DFT results

We ran r2SCAN+rVV10 on F2 H1 K1 O6 Te2 (space group P1) and found that its incompressibility is 48 GPa. When LaLuSiO5 (space group P21/c) is calculated with a calculation of Ce³⁺'s light (r2SCAN+U ΔSCF and a learned potential's force constants), the width per band of the emission doublet of trivalent cerium at 300 K is 347 meV.